Simulation summary

We ran rev-vdW-DF2 on the Si-terminated (021) surface of C49-TiSi$_2$ containing one Rh-on-Ti point defect at a depth of 4.2 Å (cell axes ordered a < c < b) (remark: the real surface would probably be partly covered by its own adatoms) and found that its height of Rh above the clean surface's top atoms is -4.40 Å, its displacement of Rh from the lattice site is 0.31 Å, its distance from Rh to the nearest Si is 2.47 Å, its Bader charge of Rh is -0.82 e and its largest displacement of a host atom is 0.11 Å.
We ran LAK on r²SCAN geometries on an In atom (neighbours O at 2.16, 2.18, 2.26, 2.29 and 2.59 Å; nearest metal Zn at 2.86 Å; 1.78 Å from the defect) with the most spin in its sphere at an O vacancy with one H 2.4 Å away (charge 0; as H on metal; the missing O was bonded to 2 In and 1 Zn; the metals nearest to the vacant site are In at 1.8 Å, Zn at 1.8 Å, In at 2.4 Å, In at 3.1 Å and Zn at 3.7 Å) in amorphous indium-zinc oxide (1:2 In:Zn) (remark: a learned potential made the glass; this form is never the stable one in HSE06) and found that its net s spin on the atom (in its PAW sphere) is 0.096 electrons, its net p spin on the atom (in its PAW sphere) is 0.079 electrons and its net d spin on the atom (in its PAW sphere) is 0.005 electrons.
We ran r²SCAN on a near-interface indium vacancy in the Al$_2$O$_3$/As-terminated In$_{0.5}$Ga$_{0.5}$As(001) stack (in In$_{0.5}$Ga$_{0.5}$As, 8.4 Å off interface 2, lower face (001) of In$_{0.5}$Ga$_{0.5}$As terminated by As against Al$_2$O$_3$, bonded to 4 As) (remark: one site in one model; one charge is only metastable; the defect moves or rebonds away from this site; a broken-symmetry spin state; the same calculation in HSE06 missed its lab check) and found that its transition level above valence band of In0.5Ga0.5As (0/-1) is -0.14 eV.
When a single Ag adatom on bare WC(0001), ending in W is calculated with transition-state theory on r²SCAN+rVV10 (remark: this method missed its lab check on barriers; only a scale, as the barrier is under 3 kT), the rate per path of hopping in the easiest direction (400 °C) is 8.9e+10 s⁻¹.
When transition state no. 3 in the aqueous reaction of the fluorine anion F⁻ that cleaves the Si-Ge bond of Si(GeH$_3$)(OH)$_2$-GeH$_3$, a SiGe cluster model (4 further explicit waters, etchant at 1 mol/L, associative path; at this point: H transfer) is calculated with ωB97M-V/SMD//B3LYP-D4, the intrinsic atomic orbital charge on the central Si is 1.60 e and the intrinsic atomic orbital charge on the leaving Ge is -0.11 e.
We ran r²SCAN on vacancy-assisted In migration in NTa [P$\bar{6}$2m] (on the Ta sublattice, in a pair with one Ta vacancy) and found that its Bader charge of In (in the lowest state) is 0.97 e, its magnetic moment of In (in the lowest state) is 0 μB, its relaxation volume (in the lowest state) is 0.2 Å³ and its shortest In-N distance (in the lowest state) is 2.17 Å.
We ran PBEsol on rescaled r²SCAN geometries on P bound to a monovacancy in Pd [Fm$\bar{3}$m] (P coordinated by 8 Pd, vacancy formation energy included, P from PH$_3$ releasing H$_2$) (remark: not checked against measurements; run without spin, though r2SCAN would give the crystal moments) and found that its solution energy (without zero-point energy) is -1.23 eV and its solution energy (with zero-point energy from r2SCAN) is -1.43 eV.
When a N$_\text{O}$-V$_\text{O}$ pair in cuprite Cu$_2$O (charge -1, Cs but nearly C3v symmetry, atom: the defect's N, with 4 Cu as neighbours) is calculated with r²SCAN (remark: the structure may be metastable in r2SCAN), the single-atom (Einstein) wavenumber (stiffest axis, with all other atoms held) is 661 cm-1, the single-atom (Einstein) wavenumber (middle axis, with all other atoms held) is 644 cm-1 and the single-atom (Einstein) wavenumber (softest axis, with all other atoms held) is 633 cm-1.
We ran harmonic transition-state theory on optB88-vdW//rev-vdW-DF2 on SiH$_2$I$_2$* → SiH$_2$I* + I* on Ru/Si-terminated RuSi(110) (CsCl-type) with 5.1 I per nm² already adsorbed (surface cell area 0.97 nm²) (remark: the same calculation in rev-vdW-DF2 missed its lab check on clean surfaces' barriers; the barrier may be too low, as DFT didn't follow the whole path) and found that its log10 of the forward rate constant in s⁻¹ (200 °C) is 4.3, its log10 of the forward rate constant in s⁻¹ (300 °C) is 5.7, its log10 of the forward rate constant in s⁻¹ (400 °C) is 6.6, its log10 of the backward rate constant in s⁻¹ (300 °C, per site at unit coverages) is 3.2 and its log10 of the reaction probability per collision from the gas (300 °C, if the layer doesn't block it) is -6.8.
We ran r²SCAN with HSE06 band edges + a polaron self-interaction correction on Sn$_\text{As}$ in ordered In$_{0.25}$Al$_{0.75}$As [P$\bar{4}$3m] (atomically ordered alloy, growth limit most favourable to defect formation, tin and arsenic chemical potentials of 0 and -0.78 eV, respectively, measured from the elements) (remark: not checked against measurements) and found that its formation energy with Fermi level at valence band top (charge 0) is 1.75 eV.
When Al(CH$_3$)$_3$Cl* + Cu* → Al(CH$_3$)$_2$Cl* + Cu(CH$_3$)* on η2-CuAl(001) (axes b < c < a) with mixed Al/Cu termination is calculated with r²SCAN+rVV10//rev-vdW-DF2 (remark: this method puts whole depositions too far uphill), the reaction energy (each species adsorbed separately) is -1.06 eV.
We ran LDA on r²SCAN+rVV10 geometries on a shorted capacitor of tetragonal (P4mm) PbZr0.5Ti0.5O3 (001) between Al(001) electrodes (16 cation planes thick, ending in (Zr,Ti)O2 below and PbO above, ordered alloy, fcc Al strained to fit the film, abrupt single-domain model) (remark: not checked against measurements; an electrode reconstructed; carriers spilled into the film in r2SCAN+rVV10, so barriers and fields reflect a pinned band edge, not the interface) and found that its difference between the polarities in the two interfaces' mean electron barrier (polarized up minus down) is -0.47 eV.